| Compound | System | Functional | Remark | ε(+2/+1) above E_V of bixbyite In2O3 [eV] | ε(+2/0) above E_V of bixbyite In2O3 [eV] |
|---|---|---|---|---|---|
| O vacancy near the interface of a-Al2O3 on In2O3(001) in the bixbyite (Ia-3) structure | distance to interface 2 = 4.1 Å, in a-Al2O3, Al coordination number 3 | HISS | one site in one model; one charge is only metastable; a nearby site is lower; a lower state of another sort isn't counted; not converged with the cell's size; a lower structure may be missing; the same calculation in HSE06 missed its lab check | 5.40 | 4.98 |